DFT results

| Compound | Symmetry | Method | Result |
|---|---|---|---|
| Na$_2$SiO$_3$ (sodium metasilicate) | Cmc2$_1$, orthorhombic | DFT (r2SCAN) | hole polaron level depth (ε$_{pol}$ − E$_{VBM}$) 2.14 eV; E$_{ST}$ (hole) 0.85 eV; depth of the self-trapped hole level on O 2.14 eV |
| ordered RbMg$_{0.5}$Zn$_{0.5}$F$_3$ | P4/mmm, tetragonal | DFT (r2SCAN) | hole polaron level depth (ε$_{pol}$ − E$_{VBM}$) 2.88 eV; E$_{ST}$ (hole) 1.12 eV |